r2SCAN+rVV10 predicts that Y6MnTe2 [P-62m] has an Y 4d PDOS at EF (states/eV/Y atom) of 0.66, a Mn 3d PDOS at EF (states/eV/Mn atom) of 0.23, a Te 5s PDOS at EF (states/eV/Te atom) of 0.006 and a Te 5p PDOS at EF (states/eV/Te atom) of 0.039. r²SCAN predicts that RhCu8 [I4/mmm] has a bare intraband plasma frequency ħω_p of 5.90 eV, a smallest eigenvalue of the unscreened plasma frequency tensor of 5.66 eV, a plasmonic figure of merit −ε′/ε″ at 633 nm of 0.66, an αs (opaque sample) of 31 %, a light transmittance τv of a 10 nm layer of 26 % and a width of the photon-energy range with hyperbolic dispersion of 0.00 eV. r²SCAN gives Li2BaV2O7 [R32] a mean atomic volume of 17.6 Å^3/atom. r²SCAN gives BaPtZn2 [R-3m] a density of states at the Fermi level with spin-orbit coupling of 0.46 per eV per atom.